Calculated properties

formula  space group  method  computed band gap [eV]  experimental value
orthorhombic Rb2AcF5  #63  PBE0  8.2  -
NaCaHO  Cm  HSE06  5.0  -
tetragonal CdIn2GeN4  #121  HSE06+D3  1.3  -
orthorhombic Li4Cu2AlSn2BS10  #17  HSE06  2.5  -
tetragonal Y3SiN4H  #140  HSE06  2.8  -
triclinic Li2(NH3)2AsH  #1  vdW-DF3-opt2  1.9  -
tetragonal YCu16In8B7Se32  #81  r2SCANh  1.5  -
Cd8GaP15  P1  r2SCANh  1.0  -
monoclinic K2CdO2  #14  r2SCAN  1.0  -
rhombohedral AlPO4  #148  HSE06  7.3  AlPO4 (phase not stated): optical gap = 8.1 eV
RbPtBi  I4/mmm  r2SCAN+rVV10  0.0  -
cubic TlBaZr2O6  #225  r2SCAN  0.0  -